compound, symmetry, method, "optical dielectric constant (real part, 633 nm)", ε_2 at 633 nm
orthorhombic Y2MgRu, Pnma, DFT (r2SCAN), -2.0, 21